Simulation summary

Task: estimate the DD-PBE0 on HSE06 geometries result for C on Al's site next to Ca on Al's site in alpha-Al2O3 (R-3c) (charge -1, spin 1/2, about C1 symmetry, nucleus: Al with 6 O at 1.80 to 2.10 Å, 3.16 Å from the atom with the most spin).
Answer: ²⁷Al quadrupolar coupling constant 5.59 MHz and integrated spin magnetization in the atom's Voronoi volume 0.007 electrons